Calculated properties

| Crystal | Space group | Functional | E_f [eV/atom] |
|---|---|---|---|
| CoNi5Si6 | Pmm2 | PET-OMat-S (machine-learned potential) | -0.46 |